Simulation summary

Q: What does r2SCAN+rVV10 give for the reaction Si-N + H2S → Si-SH + H-N of one molecule with one Si-N bond in non-crystalline Si₃N₄ (for one representative 1.81 Å Si–N bond, attacked Si coordinated by 4 N, leaving N by 3 Si, at 114° and 125° to the breaking bond) (remark: this method missed its lab check on reaction energies; a learned potential made the glass; other bonds change too)?
A: The free energy of reaction (each gas at 1 bar, 25 °C) is 4.60 eV, the free energy of reaction (each gas at 1 bar, 400 °C) is 5.30 eV and the free energy of reaction (each gas at 1 bar, 900 °C) is 6.19 eV.

Q: What does B2GP-PLYP-D3(BJ)//ωB97X-D3(BJ) give for electron-impact ion-pair formation from gas-phase TaH₂F₃ giving TaH₂F₂⁺ and F⁻ (remark: not checked against measurements)?
A: The thermochemical threshold energy at 0 K is 10.47 eV.

Task: estimate the ωB97M-V//ωB97X-D3(BJ) result for dissociative electron attachment to gas-phase MgI(OH) forming OH⁻ and MgI (remark: not checked against measurements).
Answer: thermochemical threshold energy at 0 K 2.92 eV

Q: What does RPBE//rev-vdW-DF2 give for the step in which adsorbed CH₃CH₂C(O)CHCHC and adsorbed O react to give adsorbed CH₃CHC(O)CHCHC and adsorbed OH on Rh(211)?
A: The activation barrier from the separately adsorbed reactants is 0.96 eV.

Q: What does ωB97X-D3(BJ) give for gaseous Sn(NMe2)4 (name: tetrakis(dimethylamido)tin (TDMASn))?
A: The Hirshfeld charge on the Sn atom is 0.66 e and the Hirshfeld charge on each dimethylamido ligand is -0.16 e.

Q: What does ωB97X-D3(BJ) give for gaseous HfCl3(NCO)⁻ (doublet, anion of: trichloro(isocyanato)hafnium)?
A: The Hf-Cl distance (center to ligand) is 2.416 Å, the Hf-N distance is 2.109 Å, the smallest Cl-Hf-Cl angle is 97 degrees, the largest Cl-Hf-Cl angle is 142 degrees, the smallest Cl-Hf-N angle is 95 degrees and the largest Cl-Hf-N angle is 141 degrees.

Q: What does DFT (r2SCAN) give for B migration by the interstitial mechanism in HfZrO4 (Pc) (an ordered alloy, path: the lowest for long-range travel along one line, charge -1) (remark: a rival form or path lies close; not checked against measurements)?
A: The migration volume (positive if pressure raises the barrier) is 2.6 Å³, the slope of the migration barrier with tensile biaxial strain in the (001) plane is 34 meV/% and the slope of the migration barrier with tensile strain under uniaxial stress along [100] is 54 meV/%.

Q: What does rev-vdW-DF2 give for the reaction Ru(Me-amd)2* + H* → Ru(Me-amd)* + HMe-amd* on Ru/Si-terminated CsCl-type RuSi(110) (HMe-amd: N,N'-dimethylacetamidine, Me-amd: N,N'-dimethylacetamidinate) (remark: this method puts whole depositions too far uphill)?
A: The reaction energy (each species adsorbed separately) is 1.04 eV.

Q: What does binary-encounter-Bethe (BEB) theory on Hartree-Fock orbitals with an ωB97M-V threshold give for gaseous GaMe(OH2) (name: aqua(methyl)gallium) (remark: not checked against measurements)?
A: The electron-impact ionization rate coefficient (Maxwellian electrons, kT = 2 eV) is 9.3e-16 m³/s, the electron-impact ionization rate coefficient (Maxwellian electrons, kT = 3 eV) is 4.5e-15 m³/s, the electron-impact ionization rate coefficient (Maxwellian electrons, kT = 5 eV) is 2e-14 m³/s and the electron-impact ionization rate coefficient (Maxwellian electrons, kT = 10 eV) is 7.7e-14 m³/s.

Task: estimate the DFT-PBEsol result for the band of the Si-O stretch of OH bonded to Si (mixed with the motion of the slab's own bonds; bend of OH bonded to Si; one mode per cell) at the reacting site after the step O-H* + SiHCl3 → O-SiHCl2* + HCl on a-SiO₂ with 4.1 surface OH sites per nm² (cell area 1.5 nm²) (remark: such values missed their lab check in r2SCAN+rVV10; one small patch, and a learned potential made the glass; the product may have lower forms; less sure, as it couples to atoms that were held).
Answer: harmonic wavenumber 941 cm-1

Q: What does HISS give for a V_O–2H complex near the a-SiO₂/a-InGaZnO₄ interface in model 2 (depth in a-InGaZnO₄ = 2.3 Å, relative to interface 1) (remark: one site in one model; the defect moves or rebonds away from this site; an unsure charge correction; a lower structure may be missing; the passivant doesn't stay bonded at the defect; its depth differs with its charge; not checked against measurements)?
A: The binding energy (positive if bound) relative to 2 free H atoms (Fermi level at the VBM of amorphous InGaZnO4) is 11.74 eV, the binding energy (positive if bound) relative to 2 free H atoms (Fermi level at mid-gap of amorphous InGaZnO4) is 8.19 eV and the binding energy (positive if bound) relative to 2 free H atoms (Fermi level at the CBM of amorphous InGaZnO4) is 4.64 eV.

Task: estimate the scalar-relativistic LDA result for the chromium–indium neutral-atom pair in isolation (lowest-energy state found, with respect to the isolated atoms) (remark: not checked against measurements).
Answer: interaction energy (1.2 Å apart) 65.49 eV, interaction energy (1.3 Å apart) 43.01 eV, interaction energy (1.4 Å apart) 27.98 eV, interaction energy (1.5 Å apart) 18.18 eV, interaction energy (1.6 Å apart) 11.78 eV and interaction energy (1.8 Å apart) 4.464 eV

Task: estimate the DFT (r2SCAN) result for a-In-Zn-O (In:Zn = 2:1) containing an O_i defect (at a site where it rests at charge 0 as a peroxide ion, with O bonded to Zn at 1.96 Å, In at 2.20 Å, In at 2.56 Å, and O bonded to Zn at 2.03 Å, In at 2.23 Å, Fermi level at the conduction band minimum, against ½O2) (remark: a learned potential made the glass; not checked against measurements, and a related check on crystals missed; one site in one model).
Answer: formation energy (charge 0) 0.48 eV and formation energy (charge -2) -0.06 eV

Task: estimate the optB88-vdW//rev-vdW-DF2 result for the reaction CoCp(CO)2(g) + 2 SiH3N(CH3)2(g) → CoSi2(s) + 2 CH3NCH2(g) + 5/2 C2H2(g) + 2 CO(g) + 4 H2(g) (remark: this method missed its lab check, putting depositions too far uphill).
Answer: electronic reaction energy 8.25 eV, reaction free energy with each gas at 1 bar (200 °C) 2.56 eV, reaction free energy with each gas at 1 bar (300 °C) 1.54 eV and reaction free energy with each gas at 1 bar (400 °C) 0.52 eV

Q: What does r2SCAN+rVV10 give for initially bare RuAl(110), after adsorbing 8.0 S per nm² (1.00 nm² cell) (remark: from a provisional projection; r2SCAN+rVV10's magnetism here may be an artefact)?
A: The mean ICOHP of the intact back bonds to Al before the modification (surface Ru bonded to 2 S of the added atoms) is -1.94 eV and the mean ICOHP of the intact back bonds to Al after the modification (surface Ru bonded to 2 S of the added atoms) is -1.59 eV.

Q: What does DLPNO-CCSD(T)/CBS//B3LYP-D4 plus ωB97M-V/SMD solvation give for the formation of CH₃COOH and Si(OH)₃(OCH₂SiH₃) from CH₃C(O)OOH and Si(OH)₃(CH₂SiH₃) in aqueous solution (1 mol dm⁻³ in pure water, undissociated forms, no explicit solvent) (remark: checked against only a few measurements)?
A: The Gibbs energy of reaction at 25 °C is -315.7 kJ/mol.

Task: estimate the PBEsol on rescaled r2SCAN geometries result for a freestanding 0.77 nm thick membrane with (100) surface orientation, made of orthorhombic NiSi (Pnma) (12 atomic planes, both sides ending in Si 0.87 Å above the adjacent Ni plane as cut, ordered F overlayer adsorbed on the upper side at 5.4 atoms nm⁻², current in the [010] direction at 300 K) (remark: not checked against measurements).
Answer: ballistic conductance per width (Fermi level shifted by -0.2 eV) 7.04 G₀/nm, ballistic conductance per width (Fermi level shifted by -0.1 eV) 6.53 G₀/nm, ballistic conductance per width (Fermi level shifted by +0.1 eV) 5.42 G₀/nm and ballistic conductance per width (Fermi level shifted by +0.2 eV) 5.07 G₀/nm

Task: estimate the r2SCAN ΔSCF result for the (Al_Ge + N_Ge) complex in diamond-cubic Ge (Fd3̄m) (at the measured lattice, charge -2, atom: N with 1 Al at 1.87 Å and 2 Ge at 1.91 to 1.92 Å, part of the defect) (remark: such values missed their lab check; one k-point can split like atoms by about 0.3 eV).
Answer: core-level N 1s binding-energy shift (relative to N on Ge's site at charge -1) -0.53 eV, initial-state part of the N 1s shift (relative to N on Ge's site at charge -1) -0.70 eV and final-state (screening) part of the N 1s shift (relative to N on Ge's site at charge -1) 0.17 eV

Q: What does r2SCAN+rVV10 give for an O atom (in Cl2MoO; bonded to Mo, and to Al of the surface) of the adsorbed product of the step MoO2Cl2 → MoOCl2* + O* on clean Al(111) surface (θ = 0.91 nm⁻²) (remark: the product may have lower forms)?
A: The bond length O-Mo is 1.84 Å, the bond length O-Al (to the surface) is 1.79 Å and the height above the adsorbate-free surface's top heavy atom is 2.4 Å.

Task: estimate the DFT (r2SCAN) result for an O atom (bonded to 1 Ga and 2 Zn; to 1 Ga and 3 Zn without the defect; 3.82 Å from the defect) at interstitial H (charge +1; as a hydroxyl; nearest metals Zn at 2.4 Å, Ga at 2.5 Å, In at 2.6 Å, In at 2.7 Å and In at 2.7 Å) in a-In–Ga–Zn–O with cation ratio In:Ga:Zn = 2:1:1 (remark: not checked against measurements; a learned potential made the glass; without the cell's charged background, about 0.2 eV higher per unit of positive charge; with the core hole its sign may differ).
Answer: initial-state O 1s binding-energy shift (relative to its element's mean in the defect-free film) 0.18 eV and initial-state O 1s binding-energy shift (relative to the same atom without the defect) -0.31 eV

Task: estimate the B2GP-PLYP-D3(BJ)//ωB97X-D3(BJ) result for dissociative electron ionisation of an isolated MoO molecule into Mo⁺, neutral O and 2 outgoing electrons (remark: not checked against measurements).
Answer: thermochemical threshold energy at 0 K 12.43 eV

Task: estimate the unimolecular rate theory on r2SCAN-D4//PBE0-D3(BJ) result for gaseous Ir(cod)Cp (10 Pa in 100 Pa of N2, cod: 1,5-cyclooctadiene) (remark: the same calculation in ωB97M-V missed its lab check on main-group rates; faster routes may be missing).
Answer: log10 of an upper bound on the total one-step unimolecular decomposition rate in s⁻¹ (100 °C) -32.9, log10 of an upper bound on the total one-step unimolecular decomposition rate in s⁻¹ (200 °C) -22.3, log10 of an upper bound on the total one-step unimolecular decomposition rate in s⁻¹ (300 °C) -15.3, log10 of an upper bound on the total one-step unimolecular decomposition rate in s⁻¹ (400 °C) -10.4 and temperature at which an upper bound on the total one-step unimolecular decomposition rate reaches 0.01 s⁻¹ 685 °C

Q: What does DFT (r2SCAN) give for the (N_O + V_Al) complex in corundum (Al₂O₃) (charge +4, C1 symmetry, local vibrational mode: the highest of 3, mainly a stretch of O-N) (remark: its lab check passed, but had no case like this)?
A: The harmonic wavenumber is 1598 cm-1, the harmonic wavenumber (¹⁵N in place of ¹⁴N at the defect's N) is 1564 cm-1 and the harmonic wavenumber (¹⁸O in place of ¹⁶O at an O 1.20 Å from the defect's N) is 1568 cm-1.

Task: estimate the RPBE//r2SCAN+rVV10 result for the reaction NH3(g) → N(surface) + 3/2 H2(g) on bare Ir(111) following nitrogen adsorption, 5.2 × 10¹⁴ cm⁻² N added (0.76 nm² surface cell) (remark: r2SCAN+rVV10 missed its lab check).
Answer: mean reaction energy (from zero up to this coverage) 1.10 eV

Task: estimate the scalar-relativistic r2SCAN result for the molybdenum–bismuth neutral-atom pair in isolation (spin-polarized (unrestricted), lowest state found).
Answer: expectation value of S² (1.5 Å apart) 3.77, expectation value of S² (1.6 Å apart) 3.77, expectation value of S² (1.8 Å apart) 3.83, expectation value of S² (2 Å apart) 3.95, expectation value of S² (2.2 Å apart) 4.24 and expectation value of S² (2.4 Å apart) 4.70

Q: What does LAK on r2SCAN geometries give for an O atom (bonded to 2 Ga and 2 Zn; 3.75 Å from the defect) at interstitial H (charge +1; as a hydroxyl; nearest metals In at 2.5 Å, In at 2.7 Å, In at 2.7 Å, Zn at 2.7 Å and Ga at 2.7 Å) in a-InGaZnO₄ (cooling rate 3 K/ps) (remark: such values missed their lab check; a learned potential made the glass)?
A: The quadrupole coupling C_Q of ¹⁷O is -2.90 MHz.

Q: What does TASK give for a silicon vacancy near the interface between SiO₂ and Si₀.₇₅Ge₀.₂₅(001) strained to the Si lattice (2.0 Å into the Si₀.₇₅Ge₀.₂₅ from interface 2, site bonded to 4 Si) (remark: one site in one model; one charge is only metastable; a nearby site is lower; a lower state of another sort isn't counted; the defect moves or rebonds away from this site; includes a wider rearrangement of the stack; the carrier is trapped on other atoms nearby; not converged with the cell's size; the same calculation in HSE06 missed its lab check)?
A: The transition level above valence band of Si0.75Ge0.25 (+1/0) is -1.63 eV.

Task: estimate the CCSD(T)//ωB97X-D3(BJ) result for the gas-phase dissociative electron attachment e⁻ + GeHMe3 → GeHMe2 + CH3⁻ (remark: not checked against measurements).
Answer: thermochemical threshold energy at 0 K 3.38 eV

Task: estimate the ωB97M-V//PBE0-D3(BJ) result for the gas-phase reaction SnCl3(OCH2CF3) → SnCl3 + OCH2CF3 (remark: not checked against measurements).
Answer: bond dissociation enthalpy at 298 K 305.7 kJ/mol, Gibbs energy of reaction at 298 K and 1 bar 249 kJ/mol, Gibbs energy of reaction at 500 K and 1 bar 207 kJ/mol and Gibbs energy of reaction at 700 K and 1 bar 166 kJ/mol

Task: estimate the r2SCAN on HSE06 geometries result for interstitial Li in monoclinic HfO2 (P21/c) (charge 0, spin 1/2, about C1 symmetry, nucleus: Hf with 7 O at 2.03 to 2.25 Å, 3.65 Å from the atom with the most spin) (remark: hardly checked against measurements for such a metal; this charge is never the stable one; the orbital term is left out, and may be large; the isotropic part lacks core polarization).
Answer: isotropic ¹⁷⁷Hf hyperfine coupling a 7.46 MHz and axial ¹⁷⁷Hf hyperfine coupling b (A∥ = a + 2b) -0.33 MHz

Q: What does RPBE//r2SCAN+rVV10 give for the removal of one surface atom as SiCl2(g) on Si(111), with one H on each top Si atom, after replacing 2.6 H per nm² by Cl (1.15 nm² cell) (remark: not checked against measurements; an upper bound)?
A: The removal energy (at the easiest site found, with any ligands taken from the surface) is 5.40 eV.

Task: estimate the LDA on r2SCAN+rVV10 geometries result for a shorted capacitor of polar (Pca21) Hf0.5Zr0.5O2 (001) between Mo(110) electrodes (10 cation planes thick, ordered alloy, bcc Mo strained to fit the film, abrupt single-domain model, polarization counted from cubic fluorite) (remark: the same calculation in HSE06 missed its lab check).
Answer: electron barrier (interface that the polarization points away from) 1.34 eV, electron barrier (interface that the polarization points toward) 1.16 eV, hole barrier (interface that the polarization points away from) 2.64 eV and hole barrier (interface that the polarization points toward) 2.83 eV